Calculations on polydymite (trinickel tetrasulfide) with r2SCAN yield a plasma frequency of 2.89 eV, a rms Fermi velocity of 3.56 ×10⁵ m/s, a resistivity times mean free path of 22.8 ×10⁻¹⁶ Ω m² and a spin polarisation of current of 65 %. Calculations on Mn<sub>5</sub>Si in P4/mmm with r2SCAN yield a plasma frequency of 3.47 eV, a rms Fermi velocity of 3.29 ×10⁵ m/s, a resistivity times mean free path of 14.5 ×10⁻¹⁶ Ω m², a lowest plasma frequency of 2.66 eV, a highest plasma frequency of 3.81 eV and a resistivity times mean free path along best axis of 12.0 ×10⁻¹⁶ Ω m².